DFT results

r²SCAN predicts that Nb3Pt8Ta (Immm) (remark: doubtful: the cell and its end members may not have kept one structure) has an energy of mixing from TaPt2 and NbPt2 in the I4/mmm structure of 0.156 meV/atom.